α-quartz SiO2(0001) with 9.7 geminal silanols per nm², etch step (*O)2Si(OH)2 + H2O(g) + H2O(g) → (*O)Si(OH)3 + *OH + H2O(g) (H2O breaking the Si-O back bond, with a second H2O as the proton's relay), 1.44 nm² cell
functional: HSE06-D3(BJ)//r2SCAN+rVV10 with a ωB97M-V cluster correction
remark: not checked against measurements
total adsorption energy of the two co-adsorbed reactants (negative for exothermic adsorption): -1.05 eV
ΣE(isolated products) − ΣE(isolated reactants): 0.93 eV
ΔE_rxn from isolated reactants to adsorbed products (before desorption): 0.34 eV